Calculated properties

| Compound | System | Functional | Remark | Result |
|---|---|---|---|---|
| an extra H atom in amorphous Ti35Al15N50 | mean over cells | r2SCAN | not checked against measurements; one hop may have a higher saddle; a learned potential made the glass | zero-point correction to the activation energy of permeation (from H2 gas) 0.04 eV; zero-point correction to the activation energy of diffusion -0.05 eV |
| an extra O atom in amorphous Ti35Al15N50 | mean over cells | r2SCAN | not checked against measurements; the glass itself settled at a saddle, which makes this unsure; leaves out a cell with no converged saddle; a learned potential made the glass | zero-point correction to the activation energy of permeation (from triplet O2 gas) 0.02 eV |
| added oxygen atom in amorphous WSi2 | average over structural realizations | r2SCAN | not checked against measurements; a learned potential made the glass | zero-point correction to the activation energy of permeation (from triplet O2 gas) 0.01 eV |